At the hybrid DFT (HSE06) level, an oxygen monovacancy next to a hydrogen interstitial in rhombohedral LAO (remark: the atom fills the vacancy; shallow levels aren't counted) shows a most negative thermodynamically stable charge state of 1 e.